Computed values

[PBEsol] ordered NiGe0.25Si0.75 [R3], Fe_Ni (next to 1 Ge, 6 Ni and 6 Si), x_Fe = 12.5%: mean density of states in a window of roughly ±0.4 eV centred on E_F = 0.364 states/eV per atom
[PBE] Ga2ScN3 [Cm]: crystallographic density D_x = 4.935 g/cm^3, average distance from each atom to its closest neighbor = 1.988 angstrom, a-axis lattice constant = 12.08 angstrom, cell length b = 3.322 angstrom, unit-cell parameter c = 7.833 angstrom, lattice angle β of the conventional cell = 104.1 deg